Computed values

formula; space group; method; result
YNi2; Fd-3m; DFT (r2SCAN); "average partial charge on yttrium by Bader partitioning 1.48 e; average partial charge on nickel by Bader partitioning -0.74 e"
tetragonal Ti₂ZnSn; I4/mmm; DFT (r2SCAN); "average partial charge on titanium by Bader partitioning 0.90 e; average partial charge on zinc by Bader partitioning -0.69 e; average partial charge on tin by Bader partitioning -1.10 e"
Li5CrF8; Cmmm; r2SCAN+U; "average partial charge on lithium by Bader partitioning 0.92 e; average partial charge on chromium by Bader partitioning 2.01 e; average partial charge on fluorine by Bader partitioning -0.82 e"
orthorhombic Sr₂Mg₂In₃; Cmcm; DFT (r2SCAN); "average partial charge on strontium by Bader partitioning 1.34 e; average partial charge on magnesium by Bader partitioning 1.26 e; average partial charge on indium by Bader partitioning -1.73 e"
cubic Cu₃B₇O₁₃Br boracite; -; r2SCAN+U; "average partial charge on copper by Bader partitioning 1.30 e; average partial charge on boron by Bader partitioning 2.43 e; average partial charge on oxygen by Bader partitioning -1.56 e; average partial charge on bromine by Bader partitioning -0.67 e"
trigonal Mo₃Mn₈Ir; P3m1; DFT (r2SCAN); "average partial charge on molybdenum by Bader partitioning 0.26 e; average partial charge on manganese by Bader partitioning 0.06 e; average partial charge on iridium by Bader partitioning -1.25 e"
orthorhombic Ta₅Mn; Cmmm; DFT (r2SCAN); "average partial charge on tantalum by Bader partitioning 0.07 e; average partial charge on manganese by Bader partitioning -0.36 e"
tetragonal YbPdAuSi₂; I4̄m2; DFT (r2SCAN); "average partial charge on ytterbium by Bader partitioning 1.51 e; average partial charge on palladium by Bader partitioning -0.69 e; average partial charge on gold by Bader partitioning -1.05 e; average partial charge on silicon by Bader partitioning 0.11 e"
orthorhombic La₂Pd₄Al₃; Cmce; DFT (r2SCAN); "average partial charge on lanthanum by Bader partitioning 1.45 e; average partial charge on palladium by Bader partitioning -1.66 e; average partial charge on aluminum by Bader partitioning 1.25 e"
rhombohedral Ti₂Pd₂Sn; R3̄m; DFT (r2SCAN); "average partial charge on titanium by Bader partitioning 1.15 e; average partial charge on palladium by Bader partitioning -1.05 e; average partial charge on tin by Bader partitioning -0.20 e"
monoclinic Na₂YPaS₄; P2/m; DFT (r2SCAN); "average partial charge on sodium by Bader partitioning 0.87 e; average partial charge on yttrium by Bader partitioning 1.97 e; average partial charge on protactinium by Bader partitioning 2.01 e; average partial charge on sulfur by Bader partitioning -1.43 e"
Pd12Cu3Ag; P4/mmm; DFT (r2SCAN); "average partial charge on palladium by Bader partitioning -0.09 e; average partial charge on copper by Bader partitioning 0.31 e; average partial charge on silver by Bader partitioning 0.16 e"
hexagonal Ta₂AuC; P6₃/mmc; DFT (r2SCAN); "average partial charge on tantalum by Bader partitioning 1.58 e; average partial charge on gold by Bader partitioning -1.09 e; average partial charge on carbon by Bader partitioning -2.07 e"
monoclinic Mn₃Cl₇F; Cm; r2SCAN+U+rVV10; "average partial charge on manganese by Bader partitioning 1.59 e; average partial charge on chlorine by Bader partitioning -0.57 e; average partial charge on fluorine by Bader partitioning -0.82 e"
tetragonal Ni₇AlP₂; I4/mmm; DFT (r2SCAN); "average partial charge on nickel by Bader partitioning -0.18 e; average partial charge on aluminum by Bader partitioning 1.99 e; average partial charge on phosphorus by Bader partitioning -0.36 e"
tetragonal Sr₂Eu₂P₂O; I4/mmm; r2SCAN+rVV10; "average partial charge on strontium by Bader partitioning 1.42 e; average partial charge on europium by Bader partitioning 1.34 e; average partial charge on phosphorus by Bader partitioning -2.03 e; average partial charge on oxygen by Bader partitioning -1.46 e"